Computed values

When a (010) slab of GaIn2As3 [Cc] (t_film = 12.6 Å) is calculated with PBEsol, the surface energy is 0.59 J m-2.